tetragonal CuIr in P4/nmm | HSE06 hybrid DFT | computed band gap 0.0 eV
tetragonal SnInMn2 in P4/mmm | PBEsol+SOC (remark: not the ground state) | computed band gap 0.0 eV
Te2SbAsI2 in Pm | r2SCAN+D3(BJ) | computed band gap 0.9 eV
rhombohedral WVCN in R-3m | r2SCAN meta-GGA | computed band gap 0.0 eV
tetragonal Pd2ScLa in P4/mmm | rev-vdW-DF2 | computed band gap 0.0 eV
V2O5 in P-1, at 12 GPa | evGW0@r2SCAN | computed band gap 3.1 eV [observed: V2O5 (Pmmn) at ambient pressure: band gap = 2.23 eV]
cubic RuTaLiGe in F-43m | DD-r2SCANH | computed band gap 1.1 eV
tetragonal Bi2PdLa in P4/nmm | rev-vdW-DF2 | computed band gap 0.0 eV
Sc3RuAg2 in P4/mmm, +2% uniaxial strain along [001], other dimensions held | HSE06 hybrid DFT | computed band gap 0.0 eV
tetragonal BeSr2N2 in I4/mmm, constrained to the Ca2BeN2 lattice | DFT-LDA | computed band gap 1.0 eV
TiPtTe4 in P-3m1 | rVV10 | computed band gap 0.0 eV
cubic potassium tantalate, uniaxially strained by +1.5% along [110], zero transverse strain | mBJ | computed band gap 3.4 eV [observed: unstrained KTaO3 (perovskite, Pm-3m): band gap = 3.5 eV (approximate)]
tetragonal Al2Ru2La in I4/mmm | HSE06 hybrid DFT | computed band gap 0.0 eV
rhombohedral NiRaBr6 in R-3m | rSCAN | computed band gap 0.0 eV
tetragonal CuTa2As4 in P-4m2 | DFT (PBEsol) | computed band gap 0.0 eV
CoAuSn in I4/mmm | HSE06 hybrid DFT | computed band gap 0.0 eV